DFT results

Crystal  Space group  System  Theory  Remark  Result
tetragonal YFeB  P4/nmm, tetragonal  at 4 GPa  GGA-PBEsol  -  density of states N(E) averaged over approximately E$_F$ ± 0.2 eV 1.015 states/eV per atom; degree of spin polarisation around E$_F$ -21.99 %; highest spin moment of any atom 0.860 μB; E$_{MCA}$ (positive: easy axis, negative: easy plane) 0.025 meV atom⁻¹; magnetocrystalline anisotropy energy per unit volume (positive values favor an easy axis) 0.269 MJ/m³; m$_L$ (most magnetic element) 0.024 μB
tetragonal Sc$_2$FeGa$_4$Sn$_2$  I4/mmm, tetragonal  -0.75% biaxial strain in the (001) plane  OFR2  doubtful  density of states N(E) averaged over approximately E$_F$ ± 0.2 eV 0.256 states/eV per atom